DFT results

Compound & Symmetry & Case & Method & Remark & Result & observed \\
\hline
BaPtBi & P6$_{3}$/mmc & - & PET-MAD-S 1.6 (machine-learned potential) & - & arithmetic mean of the Voigt and Reuss shear moduli 16.43 GPa; Young's modulus (Voigt–Reuss–Hill average) 44.56 GPa; elastic tensor component C$_{11}$ 92.06 GPa; elastic tensor component C$_{12}$ 74.58 GPa; elastic tensor component C$_{13}$ 22.28 GPa; elastic tensor component C$_{33}$ 68.35 GPa & - \\
ordered Ti$_{2}$PdSi$_{1.5}$Ge$_{0.5}$ & Amm2 & - & optB88-vdW & doubtful: it includes the strain energy of another functional's geometry & mixing enthalpy with respect to P4/mbm Ti$_{2}$PdSi$_{2}$ and P4/mbm Ti$_{2}$PdGe$_{2}$ 3.334 meV per atom & - \\
MnFe2CuTe4 & P-42m & - & MACE-MPA-0 (machine-learned potential) & not the ground state; doubtful: it relaxed to a cell whose proportions differ from the given one's by over 8% & formation energy -0.04 eV per atom & - \\
copper metasilicate & Pmma & substitutional phosphorus impurity at the oxygen site (2-fold site), substituted fraction x = 1/18 & r²SCAN+D3(BJ) & not the ground state & energy of substitution 5.57 eV & - \\
ordered Sc$_{0.2}$Al$_{0.8}$N & I$\bar{4}$m2 & neutral vacancy on the aluminum sublattice (site 1 of 2), 50-atom host supercell, chemical potentials taken from the elemental phases & HSE06 & - & E$_{f}$ 9.46 eV & - \\
In6NAs5 & Cm & Sn substituting for As (site 2 of 3), 1 in 15 & PBEsol & - & cell length a 7.176 Å; lattice parameter b 12.59 Å; c-axis length 7.244 Å; average bond length at the dopant site (4 nearest neighbors) 2.752 Å; volume change per atom 1.246 % & - \\
Ca$_{6}$PtO$_{8}$ & Fm$\bar{3}$m & substitutional nitrogen impurity at the oxygen site (6-fold site), substituted fraction x = 1/32 & HSE06 & - & total spin magnetic moment of the cell 1 Bohr magnetons; largest atomic spin magnetic moment 0.538 Bohr magnetons & - \\
Co$_{2}$Al$_{5}$ & P6$_{3}$/mmc & - & r2SCAN & - & cell length a 7.606 Å; c-axis length 7.511 Å & a = 7.656, c = 7.593 Å (D8_11) \\